YMn6Sn3SiGe2 (space group P-6m2) by GGA-PBEsol -> average DOS within approximately ±0.4 eV of the Fermi level 0.562 states/eV per atom, spin polarization near the Fermi level -3.43 %, max. atomic spin moment m_s 2.090 μB
(11-20)-oriented rosiaite-type calcium metaantimonate surface, film thickness 10.5 Å by PET-MAD-S 1.6 (machine-learned potential) -> specific surface energy 1.48 J/m2
CdS (space group P-3m1), Sb substituting for Cd, 1 in 18 by r²SCAN (remark: doubtful) -> total spin moment m_s of the cell 0.249 μB, max. atomic spin moment m_s 0.052 μB
MgHgS2 (space group R3m) by PET-MAD-S 1.6 (machine-learned potential) -> atomic volume 24.4 Å³ per atom
rhombohedral Ir3CaSrO8 (space group R3m), neutral antisite Ca on the Ir sublattice, 26-atom cell, chemical potentials of the pure elements by PET-OMAD-S (machine-learned potential) -> energy of formation -4.50 eV
rhombohedral MoSeTe (space group R3m), 2D sheet, 2 ML by r²SCAN (remark: doubtful) -> CBM depth below vacuum 4.79 eV
(001)-oriented tetragonal lithium nickel oxide surface (space group I41/amd), film thickness 8.3 Å by GGA-PBE -> specific surface energy 1.17 J/m2
(001)-oriented orthorhombic antiperovskite Ca3NAs surface, film thickness 13.3 Å by GGA-PBEsol -> CBM depth below vacuum 1.50 eV